Computed values

Al4Ga4P7As in Cm; r2SCAN; cell length a: 14.41 Å; unit cell dimension b: 3.873 Å; lattice constant c: 13.41 Å
MnRbCl2Br in I4/mcm; PBEsol; cell length a: 6.939 Å; lattice constant c: 10.64 Å
ZnNi2Y in Pmma; r2SCAN; cell length a: 4.917 Å; unit cell dimension b: 3.930 Å; lattice constant c: 6.582 Å; theoretical density: 7.094 g cm⁻³; average nearest-neighbor distance: 2.507 Å; minimum atomic pair distance r_min: 2.439 Å
GaIn5Se3S3 in P3m1, Pb_Ga center, 1/4 substitution; r²SCAN+D3(BJ); cell length a: 3.931 Å; lattice constant c: 24.72 Å; mean distance between the dopant and its 4 nearest neighbours: 2.824 Å; relative change in volume per atom: 1.726 %